Calculated properties

We ran r2SCAN+rVV10 on a surface Ru atom (bonded to 9 Ru, and to Cl of the adsorbate; 1.2 Å below the adsorbate-free surface's top heavy atom) beside intact adsorbed SiH2Cl2 on (2×2)-O/Ru(0001) (0.25 ML, hcp hollow) (areal coverage of 0.99 per square nanometer) (remark: at best metastable, as a reacted form is lower) and found that its d<sub>min</sub>(Ru–Ru) is 2.58 Å, its maximum bond distance r<sub>max</sub>(Ru–Ru) is 2.72 Å and its substrate–adsorbate bond distance d(Ru–Cl) is 2.56 Å.